DFT results

Q: What does DFT (r2SCAN) give for TaIr12In3B2 (P-4m2)?
A: The K_0 is 284 GPa.

Task: estimate the r2SCAN+rVV10 result for TcClF₃ (P4₂/mnm).
Answer: theoretical band gap 2.09 eV